DFT results

formula	system	method	remark	H trapping energy relative to the H interstitial 6.8 Å into 4H-SiC (positive = bound), E<sub>F</sub> = E<sub>V</sub> of 4H-SiC [eV]	E<sub>bind</sub>(H) w.r.t. H_i 6.8 Å into 4H-SiC, positive if bound, E<sub>F</sub> = E<sub>midgap</sub> of 4H-SiC [eV]	ΔE<sub>b</sub> (positive if bound) with respect to H_i 6.8 Å deep in the 4H-SiC, E<sub>F</sub> = E<sub>CBM</sub>(4H-SiC) [eV]
substitutional O on the C sublattice with added H, close to the interface of SiO<sub>2</sub> on 4H-SiC(11-20)	Δz = 2.5 Å into 4H-SiC from interface 1	HSE06 hybrid DFT	one site in one model; not checked against measurements	1.49	2.84	1.05